Computed values

Mg$_{3}$Hg$_{4}$Se$_{7}$ (R3m), ordered R3m structure with 43% unlike-atom pairs
functional: SevenNet-0 (machine-learned potential)
configurational energy relative to the ordered R3m structure containing 14% unlike pairs: 9.921 meV atom⁻¹